At the r2SCAN level, SrAu2In5 (space group Immm, No. 71) shows a resistivity × MFP, worst axis of 21.8 ×10⁻¹⁶ Ω m².
According to r2SCAN, B2 RuAl (space group Pm-3m, No. 221) has an average Bader charge of Ru of -2.07 e and an average Bader charge of Al of 2.07 e.
At the r2SCAN level, Sc2Fe3Sn (space group P6_3/mmc, No. 194) shows an unsigned on-site spin magnetic moment (Sc, w/ SOC) of 0.24 μB and an unsigned on-site spin magnetic moment (Fe, w/ SOC) of 2.59 μB.
At the r²SCAN+U+rVV10 level, MnI2·2H2O (space group C2/m, No. 12) shows a nearest-neighbour bond length d(O–H) of 0.97 Å, a nearest-neighbour bond length d(Mn–O) of 2.11 Å and a nearest-neighbour bond length d(H–I) of 2.59 Å.
At the r²SCAN+U level, Fe3CrV2(PO4)6 (space group P1, No. 1) shows an average Bader charge of Fe of 2.04 e, an average Bader charge of Cr of 2.00 e, an average Bader charge of V of 2.07 e, an average Bader charge of P of 3.90 e and an average Bader charge of O of -1.49 e.
According to r2SCAN, V3Mn4Fe (space group P4/mmm) has an imaginary part of the interband dielectric function at 0.5 eV of 67, an imaginary part of the interband dielectric function at 0.75 eV of 46, an imaginary part of the interband dielectric function at 1 eV of 35, an imaginary part of the interband dielectric function at 1.25 eV of 22, an imaginary part of the interband dielectric function at 1.5 eV of 21 and an imaginary part of the interband dielectric function at 2 eV of 17.
At the r²SCAN+U level, InGaTiF6 (space group C2, No. 5) shows a nearest-neighbour bond length d(Ti–F) of 1.86 Å, a nearest-neighbour bond length d(Ga–F) of 2.10 Å and a nearest-neighbour bond length d(In–F) of 2.36 Å.
At the r²SCAN+rVV10 level, K3Tl3SrI8 (space group R-3m, No. 166) shows an E_f of -1.34 eV atom⁻¹.
According to r²SCAN+rVV10, RbCeMnSe3 (space group Cmcm) has an E_f of -1.65 eV atom⁻¹.
According to r2SCAN, BaPt4Si4 (space group I4/m, No. 87) has an elastic constant C11 of 183 GPa, an elastic constant C12 of 99.6 GPa, an elastic constant C13 of 88.5 GPa, an elastic constant C33 of 296 GPa, an elastic constant C44 of 37.5 GPa and an elastic constant C66 of 59.4 GPa.
At the r2SCAN level, GeV2S4 (space group C2/m, No. 12) shows an elastic constant C11 of 97.2 GPa, an elastic constant C12 of 26.8 GPa, an elastic constant C13 of 33.9 GPa, an elastic constant C22 of 128 GPa, an elastic constant C23 of 36.5 GPa and an elastic constant C33 of 136 GPa.
At the r²SCAN+U level, CuCrTaO6 (space group P4_2nm, No. 102) shows an energy above the ground-state hull of 116 meV atom⁻¹, a ρ_calc of 7.03 g/cm^3 and a formation energy with SOC of -2.020 eV atom⁻¹.
At the HSE06 level, MgCdSe2 (space group I-42d, No. 122) shows a theoretical direct gap E_g^dir of 2.57 eV, a theoretical E_g^SOC of 2.44 eV and a theoretical direct gap E_g,dir with spin-orbit coupling included of 2.44 eV.
At the r2SCAN level, CaIrPdGe2 (space group I-4m2, No. 119) shows a nearest-neighbour bond length d(Ir–Ge) of 2.48 Å, a nearest-neighbour bond length d(Pd–Ge) of 2.48 Å and a nearest-neighbour bond length d(Ca–Ge) of 3.23 Å.
At the r2SCAN level, Ni6AlSn (space group P4/mmm, No. 123) shows a logarithmic derivative of the magnetic moment with respect to volume of 1.60 and a K of 192 GPa.
According to r2SCAN, LaY2Pt2 (space group P4/mbm, No. 127) (remark: elastically unstable) has a ρ_calc of 9.52 g/cm^3.